Calculated properties

orthorhombic Sc₂Ru₂Al (Immm) by DFT-r2SCAN → elastic tensor component C11 170 GPa, elastic tensor component C12 143 GPa, elastic tensor component C13 91.6 GPa, elastic tensor component C22 250 GPa, elastic tensor component C23 80.5 GPa, elastic tensor component C33 176 GPa
triclinic Zn₂P₄O₁₂·8H₂O (P1̄) by DFT-r2SCAN → elastic tensor component C45 -2.1 GPa, elastic tensor component C46 0.8 GPa, elastic tensor component C56 1.2 GPa